Simulation summary

Y3Pd4Sn4 (Immm) by DFT-r2SCAN => plasma frequency 2.99 eV, Fermi velocity v_F (rms) 3.43 ×10⁵ m/s, ρ_0 × λ 20.8 ×10⁻¹⁶ Ω m², lowest free-carrier plasma energy 2.87 eV, maximum plasma frequency 3.19 eV, ρλ along the most favorable axis 19.3 ×10⁻¹⁶ Ω m²
Y6BiSb2Te3 (C2/m) by r²SCAN+rVV10 => plasma frequency 4.01 eV, Fermi velocity v_F (rms) 6.85 ×10⁵ m/s, ρ_0 × λ 21.8 ×10⁻¹⁶ Ω m², lowest free-carrier plasma energy 3.70 eV, maximum plasma frequency 4.33 eV, ρλ along the most favorable axis 19.1 ×10⁻¹⁶ Ω m²